GaInZnO4 in #160, N incorporated on the O sublattice, ordered model, (3 Ga + 1 Zn)-coordinated O site, neutral, 1 unpaired electron by r²SCAN → d(N–Ga) for the 3 closest Ga atoms 1.93 Å, radial force constant k_r between N and each of its 3 nearest Ga neighbours 10.0 eV/Å², nearest-neighbor N–Zn distance 2.52 Å, radial force constant of the shortest N–Zn pair -0.8 eV/Å²
polar orthorhombic (Pca21) ZrO2 with Dy on 18.8% of the cation sites and compensating vacancies on 4.69% of the O sites, stress-free, one quasi-random Zr26Dy6O61 cell, single domain, axis 1 the long one and 3 along the polarization as counted from fluorite by HSE06 (remark: not checked against measurements; the polar phase is strongly distorted; a more distorted form of the stress-free polar phase is lower) → elastic tensor component C44 66 GPa, elastic tensor component C55 53 GPa, elastic tensor component C66 74 GPa
adsorbate reaction NH* + O* ⟶ OH* + N* on the (0001) surface of cobalt by optB88-vdW//rev-vdW-DF2 (remark: not checked against measurements) → ΔE_rxn (species adsorbed separately) 0.39 eV
Al7GaN8 in #8, interstitial Ti, an ordered alloy, with the pure elements as reservoirs by r2SCAN with HSE06 band edges (remark: a lower state may be missing; not checked against measurements) → energy of defect formation with the Fermi level at the gap centre 5.35 eV, ground-state defect charge for E_F − E_V = E_g/2 2 e
surface reaction between RuCl4* and Si(CH3)3* giving RuCl3* and SiCl(CH3)3* on ruthenium (0001) by rev-vdW-DF2 (remark: this method missed its lab check; close to its periodic image, so may depend on the cell's size; the barrier may be too low, as DFT didn't follow the whole path; only an estimate, as no saddle converged) → activation energy E_a (reference: reactants adsorbed separately) 2.51 eV
AlNiHf in #189, r2SCAN structure by r2SCAN + Boltzmann transport with a constant mean free path (remark: this method missed its lab check; so anisotropic that a polycrystal's value can lie far from the mean) → single-band carrier concentration at 295 K from the absolute value of the mean R_H 0.177 ×10²² cm⁻³
D022 Al3Ti in I4/mmm, averaged over orientations, single crystal with fully diffuse surfaces, D022 structure by RPBE + a Boltzmann size-effect model (remark: not checked against measurements; its bulk resistivity comes from a calculation that missed its lab check) → ρ(295 K) of a square wire, w = h = 5 nm 39.0 micro-ohm cm, ρ(295 K) of a square wire, w = h = 10 nm 24.8 micro-ohm cm, ρ(295 K) of a square wire, w = h = 20 nm 17.6 micro-ohm cm, ρ(295 K) of a square wire, w = h = 50 nm 13.3 micro-ohm cm
amorphous indium gallium zinc oxide with an atomic ratio of In:Ga:Zn = 10:1:1, O atom (bonded to 3 In at 2.06 to 2.18 Å), defect-free, quenched sample 3 by HSE06 on r2SCAN geometries (remark: such values missed their lab check; a learned potential made the glass; the sign means little, as η is near 1) → C_Q(¹⁷O) 4.77 MHz
the gas-phase dissociation InH3(SMe2) → InH3 + Me2S by CCSD(T)//ωB97X-D3(BJ) (remark: not checked against measurements) → dissociation energy at 0 K 0.66 eV
amorphous gallium zinc oxide with an atomic Ga:Zn ratio of 5:1, O atom (bonded to 3 Ga; 3.07 Å from the defect) at an O vacancy holding one H (charge -1; as H on metal; the missing O was bonded to 2 Ga and 2 Zn; nearest metals Ga at 1.4 Å, Ga at 1.7 Å, Ga at 2.1 Å, Ga at 3.0 Å and Ga at 3.6 Å) by LAK on r2SCAN geometries (remark: such values missed their lab check; a learned potential made the glass; metals trap two of the electrons, and in HSE06 such forms are almost never as stable as charge +1) → C_Q(¹⁷O) -5.44 MHz
the reaction PH3* → PH2* + H* on Mo/N-terminated β-Mo2N(001) by r2SCAN+rVV10//rev-vdW-DF2 (remark: the same calculation in rev-vdW-DF2 missed its lab check; the saddle is mainly another motion than the bond's breaking) → energy barrier for the surface reaction from the adsorbed initial state 0.10 eV, energy of the activated complex relative to the reactant in the gas phase -1.27 eV
atomic B on the Al-terminated RuAl(100) surface, 1.4 B atoms/nm², most stable site by RPBE on rescaled rev-vdW-DF2 geometries (remark: the same calculation in rev-vdW-DF2 missed its lab check on pure metals) → E_ads(B) vs. BH3(g) − 3/2 H2(g) (exothermic if < 0) 0.82 eV